Computed values

NbMoW12Al2 (space group C2/m, #12) / MS-B86bl (remark: doubtful: it includes the strain energy of another functional's geometry) / energy of mixing from MoW6Al and NbW6Al in the R-3m structure: -0.301 meV/atom